Ga vacancy decorated with 2 H near the a-HfO2/a-InGa3Zn2O8 heterointerface, 3.0 Å into the amorphous InGa3Zn2O8 from interface 1
functional: r2SCAN
remark: one site in one model; includes a wider rearrangement of the stack; not checked against measurements
binding energy (positive if bound) relative to 2 free H atoms (charge 0 before and after): 7.59 eV
binding energy (positive if bound) relative to 2 free H atoms (charge -1 before and after): 8.66 eV
binding energy (positive if bound) relative to 2 free H atoms (Fermi level at the CBM of amorphous InGa3Zn2O8): 7.61 eV

missing O atom with 2 H atoms added, near the boundary of amorphous Al2O3 on amorphous InGaZnO4, 0.4 Å into the amorphous Al2O3 from interface 2
functional: HISS
remark: one site in one model; not checked against measurements
binding energy (positive if bound) relative to 2 free H atoms (charge +1 before and after): 3.68 eV
binding energy (positive if bound) relative to 2 free H atoms (charge 0 before and after): 4.22 eV

V_O+2H near the interface of a-SiO2 on a-InGaZnO4 (model 2), 1.7 Å into the amorphous SiO2 from interface 1
functional: HISS
remark: one site in one model; includes a wider rearrangement of the stack; the passivant doesn't stay bonded at the defect; an unsure charge correction; its depth differs with its charge; not checked against measurements
binding energy (positive if bound) relative to 2 free H atoms (Fermi level at the VBM of amorphous InGaZnO4): 12.22 eV
binding energy (positive if bound) relative to 2 free H atoms (Fermi level at mid-gap of amorphous InGaZnO4): 8.67 eV

missing O atom with 2 H atoms added, near the boundary of amorphous Al2O3 on amorphous InGaZn4O7, 5.2 Å into the amorphous Al2O3 from interface 1
functional: r2SCAN
remark: one site in one model; not checked against measurements
binding energy (positive if bound) relative to 2 free H atoms (charge 0 before and after): 5.67 eV